Simulation summary

Compound, Symmetry, System, Theory, Remark, Result
alpha-Al₂O₃, -, "carbon-on-oxygen substitution neighboring the hydrogen interstitial, spin state with total moment 0 μB for defect charge +1 and 1 μB for defect charge 0", DD-r2SCAN, -, charge-state transition level (1+/0) referenced to the VBM 3.41 eV; charge-state transition level (1+/0) under the CBM 6.74 eV
3C-SiC, "F4̄3m, No. 216", "aluminum-on-silicon substitution neighboring a carbon-on-silicon antisite, minimum-energy configuration at every charge state", r²SCAN, not checked against measurements, charge-state transition level (0/1−) referenced to the VBM 0.23 eV; pressure coefficient of ε(0/-1) − EV 1 meV/GPa; d[EC − ε(0/-1)]/dP -4 meV/GPa
ordered Mg₀.₁₂₅Zn₀.₈₇₅Se, "F4̄3m, No. 216", "bromine-on-selenium substitution, ordered alloy, 16e site, first shell of 3 Zn and 1 Mg atoms, mean neighbour distance 2.47 Å", DD-RSH-CAM + a hydrogenic model with r2SCAN's band mass, this method missed its lab check, charge-state transition level (1+/0) referenced to the VBM 3.18 eV; charge-state transition level (1+/0) under the CBM 0.02 eV
ZnO, -, "copper-on-zinc substitution neighboring an oxygen monovacancy, spin state with total moment 0 μB for defect charge +1 and 1 μB for defect charge 0", DD-r2SCAN, one charge is never the lowest (negative U), charge-state transition level (1+/0) referenced to the VBM 2.54 eV; charge-state transition level (1+/0) under the CBM 0.81 eV
Rh interstitial in a-Ga₂O₃, -, averaged over cells with only the lowest-energy site of each counted, HSE06 on r2SCAN geometries, not checked against measurements; a learned potential made the glass; charge or spin leaves the guest in some cells; an electronic state is unsure, charge-state transition level (1+/0) referenced to the VBM 3.43 eV
wurtzite AlN, P63mc, "Si on Al's site next to a vacancy of Al, net spin 2 μB at charge +2 and 3 μB at charge +1, in a metastable form at charge +2", HISS, may be a broken-symmetry spin state; the spin is unsure; the pair isn't bound at some charges; this method missed its lab check, charge-state transition level (2+/1+) referenced to the VBM 0.73 eV; charge-state transition level (2+/1+) under the CBM 5.88 eV
cubic Sc₂O₃, "Ia3̄, No. 206", "nitrogen-on-oxygen substitution neighboring an oxygen monovacancy, minimum-energy configuration at every charge state", DD-r2SCAN, not checked against measurements, charge-state transition level (0/1−) referenced to the VBM 5.17 eV; pressure coefficient of ε(0/-1) − EV 3 meV/GPa; d[EC − ε(0/-1)]/dP 5 meV/GPa
Co interstitial in a-Ta₂O₅, -, averaged over cells with only the lowest-energy site of each counted, HSE06 on r2SCAN geometries, not checked against measurements; a learned potential made the glass, charge-state transition level (3+/2+) referenced to the VBM 1.20 eV; charge-state transition level (2+/1+) referenced to the VBM 4.07 eV
"interstitial Bi in p-OSG (SiCOH), CH3/Si = 2/3", -, averaged over cells with only the lowest-energy site of each counted, r2SCAN+rVV10 on r2SCAN geometries, not checked against measurements; the glass is a bond-switching model, charge-state transition level (2+/1+) referenced to the VBM 0.82 eV; charge-state transition level (1+/0) referenced to the VBM 2.46 eV; charge-state transition level (0/1−) referenced to the VBM 5.00 eV
c-BN, -, "vanadium-on-boron substitution, spin state with total moment 2 μB for defect charge 0 and 3 μB for defect charge -1", HSE, -, charge-state transition level (0/1−) referenced to the VBM 5.45 eV; charge-state transition level (0/1−) under the CBM 0.34 eV
rutile GeO2, P42/mnm, "Pd on Ge's site, in its lowest form at each charge", HSE, not checked against measurements, charge-state transition level (0/1−) referenced to the VBM 2.93 eV; pressure coefficient of ε(0/-1) − EV 36 meV/GPa; d[EC − ε(0/-1)]/dP 17 meV/GPa
Ta₃N₅, "Cmcm, No. 63", "gold-on-tantalum substitution, Wyckoff position 8f, coordinated by 6 N at 2.09 Å on average", DD-RSH-CAM, "spin-orbit coupling matters here, and is left out; less sure for a partly filled d or f shell", charge-state transition level (0/2−) referenced to the VBM 1.21 eV; charge-state transition level (0/2−) under the CBM 1.10 eV; charge-state transition level (2−/4−) referenced to the VBM 1.51 eV; charge-state transition level (2−/4−) under the CBM 0.80 eV
t-ZrO₂, -, lithium-on-zirconium substitution, r2SCAN with HSE06 band edges, the host's gap may be too narrow; the carriers probably lie mostly on the host's atoms, charge-state transition level (3+/2+) referenced to the VBM 0.88 eV; charge-state transition level (3+/2+) under the CBM 4.83 eV; charge-state transition level (0/1−) referenced to the VBM 1.46 eV; charge-state transition level (0/1−) under the CBM 4.24 eV
ordered Ga₀.₂₅Al₀.₇₅P, "P4̄3m, No. 215", "tungsten-on-aluminum substitution, chemically ordered alloy", HSE, "spin-orbit coupling matters here, and is left out; less sure for a partly filled d or f shell", charge-state transition level (1+/0) referenced to the VBM 1.42 eV; charge-state transition level (1+/0) under the CBM 0.89 eV; charge-state transition level (0/1−) referenced to the VBM 2.14 eV; charge-state transition level (0/1−) under the CBM 0.16 eV
hafnon (HfSiO₄), -, iron-on-silicon substitution, HSE, less sure for a partly filled d or f shell; a charge may not be stable; the host's gap may be too narrow; this method missed its lab check, charge-state transition level (2+/1+) referenced to the VBM 0.10 eV; charge-state transition level (2+/1+) under the CBM 7.15 eV
beta-Ga2O3, C2/m, "Zr on Ga's site next to a vacancy of Ga, on the Ga site with 4 O neighbours at a mean 1.84 Å and the Ga site with 4 O neighbours at a mean 1.84 Å, net spin 1 μB at charge -1 and 0 μB at charge -2, in a metastable form at charge -1", HISS, it has rearranged away from the named sites; one charge is never the lowest (negative U); this method missed its lab check, charge-state transition level (1−/2−) referenced to the VBM 2.13 eV; charge-state transition level (1−/2−) under the CBM 3.26 eV